{"formula": "Al₃Ni", "sg": "Pnma, no. 62", "case": "0.2 at% Ni above stoichiometry", "xc": "PBEsol + transition-state theory with r²SCAN vibrations", "remark": "the same calculation in r2SCAN missed its lab check on diffusion in compounds; leaves out a mechanism that could be faster; a lower path may exist", "activation energy for net-transport (not tracer) diffusion of Ni along the a axis at 300 °C [eV]": 1.72, "lg D of Ni parallel to a at 100 °C, mass-transport diffusivity rather than tracer diffusivity, D in cm² s⁻¹": -26.1, "lg D of Ni parallel to a at 300 °C, mass-transport diffusivity rather than tracer diffusivity, D in cm² s⁻¹": -18.0, "lg D of Ni parallel to a at 400 °C, mass-transport diffusivity rather than tracer diffusivity, D in cm² s⁻¹": -15.7}
{"formula": "Ni₂Al₃", "sg": "P-3m1, no. 164", "case": "0.2 at% Al above stoichiometry", "xc": "r²SCAN + transition-state theory with r²SCAN vibrations", "remark": "this method missed its lab check on diffusion in compounds; leaves out a mechanism that could be faster; a lower path may exist", "E_a(Ni, ∥ c, 300 °C) for net transport, non-tracer [eV]": 3.14, "log₁₀(D_c / cm² s⁻¹) for net Ni transport at 100 °C (non-tracer)": -44.5, "log₁₀(D_c / cm² s⁻¹) for net Ni transport at 300 °C (non-tracer)": -29.9, "log₁₀(D_c / cm² s⁻¹) for net Ni transport at 400 °C (non-tracer)": -25.8, "c-axis diffusion prefactor D_0 for net mass transport of Ni (non-tracer) [cm²/s]": 0.006, "V_a of D_Ni parallel to the c-axis (net-transport diffusivity, not tracer) [atomic volumes]": 0.91}
{"formula": "Ni₅Al₃", "sg": "Cmmm, no. 65", "case": "0.2 at.% off stoichiometry on the Ni-rich side, lattice constants a < b", "xc": "RPBE + transition-state theory with r²SCAN vibrations", "remark": "the same calculation in r2SCAN missed its lab check on diffusion in compounds; a lower path may exist", "E_a(Ni, ∥ c, 300 °C) for net transport, non-tracer [eV]": 2.76, "log₁₀(D_c / cm² s⁻¹) for net Ni transport at 100 °C (non-tracer)": -37.4, "log₁₀(D_c / cm² s⁻¹) for net Ni transport at 300 °C (non-tracer)": -24.8, "log₁₀(D_c / cm² s⁻¹) for net Ni transport at 400 °C (non-tracer)": -21.2}
{"formula": "Ni2Si", "sg": "Pnma", "case": "stoichiometric crystal", "xc": "r²SCAN + transition-state theory with r²SCAN vibrations", "remark": "this method missed its lab check on diffusion in compounds; a lower path may exist", "local Arrhenius slope at 300 °C, as an activation energy, of the net-transport (not tracer) diffusivity of Ni in the b direction [eV]": 1.85, "log10 D_Ni (cm²/s) at 100 °C, ∥ b, net transport, not tracer": -27.2, "log10 D_Ni (cm²/s) at 300 °C, ∥ b, net transport, not tracer": -18.5, "log10 D_Ni (cm²/s) at 400 °C, ∥ b, net transport, not tracer": -16.0, "D_0,b(Ni), net-transport diffusion coefficient, not tracer [cm²/s]": 0.006, "activation volume for net-transport (non-tracer) diffusion of Ni along the b axis [atomic volumes]": 0.71}
{"formula": "NiSi", "sg": "Pnma", "case": "0.2 at.% excess Si", "xc": "RPBE + transition-state theory with r²SCAN vibrations", "remark": "the same calculation in r2SCAN missed its lab check on diffusion in compounds; a lower path may exist", "local Arrhenius slope at 300 °C, as an activation energy, of the net-transport (not tracer) diffusivity of Ni in the b direction [eV]": 1.85, "log10 D_Ni (cm²/s) at 100 °C, ∥ b, net transport, not tracer": -28.4, "log10 D_Ni (cm²/s) at 300 °C, ∥ b, net transport, not tracer": -19.8, "log10 D_Ni (cm²/s) at 400 °C, ∥ b, net transport, not tracer": -17.4}
{"formula": "nickel monoaluminide", "sg": "Pm-3m, no. 221", "case": "0.2 at% Ni above stoichiometry", "xc": "r²SCAN + transition-state theory with r²SCAN vibrations", "remark": "this method missed its lab check on diffusion in compounds; a lower path may exist", "E_a of the net-transport (non-tracer) diffusivity of Ni at 300 °C [eV]": 3.05, "log₁₀ of the Ni diffusivity for net mass transport (not the tracer diffusivity) in cm²/s at 100 °C": -44.9, "log₁₀ of the Ni diffusivity for net mass transport (not the tracer diffusivity) in cm²/s at 300 °C": -30.7, "log₁₀ of the Ni diffusivity for net mass transport (not the tracer diffusivity) in cm²/s at 400 °C": -26.7, "D_0 of Ni for net transport (not tracer diffusion) [cm²/s]": 0.0001, "activation volume ΔV* of the net-transport diffusion coefficient of Ni (not the tracer coefficient) [atomic volumes]": 1.13}
{"formula": "nickel disilicide", "sg": "Fm-3m, no. 225", "case": "0.2 at% Si above stoichiometry", "xc": "r²SCAN + transition-state theory with r²SCAN vibrations", "remark": "this method missed its lab check on diffusion in compounds; which defect holds an off-stoichiometry is unsure; leaves out a mechanism that could be faster", "E_a of the net-transport (non-tracer) diffusivity of Ni at 300 °C [eV]": 2.30, "log₁₀ of the Ni diffusivity for net mass transport (not the tracer diffusivity) in cm²/s at 100 °C": -33.3, "log₁₀ of the Ni diffusivity for net mass transport (not the tracer diffusivity) in cm²/s at 300 °C": -22.4, "log₁₀ of the Ni diffusivity for net mass transport (not the tracer diffusivity) in cm²/s at 400 °C": -19.4, "D_0 of Ni for net transport (not tracer diffusion) [cm²/s]": 0.006, "activation volume ΔV* of the net-transport diffusion coefficient of Ni (not the tracer coefficient) [atomic volumes]": 0.41}